Computed values

ωB97X-D3(BJ) run on gaseous CrOCl, name: chlorooxochromium finished: harmonic wavenumber (mode 1 of 3 in ascending order) = 139 cm-1, harmonic wavenumber (mode 2 of 3 in ascending order) = 431 cm-1, harmonic wavenumber (mode 3 of 3 in ascending order) = 1019 cm-1
LAK ΔSCF on r2SCAN geometries run on amorphous In-Ga-Zn oxide (In:Ga:Zn = 1:2:1), Zn atom (neighbours O at 1.94, 2.05, 2.07, 2.09 and 2.13 Å; nearest metal Ga at 2.83 Å), defect-free, quenched sample 2 (remark: not checked against measurements; a learned potential made the glass) finished: core-level Zn 2p binding-energy shift (relative to its element's mean in the defect-free film) = -0.15 eV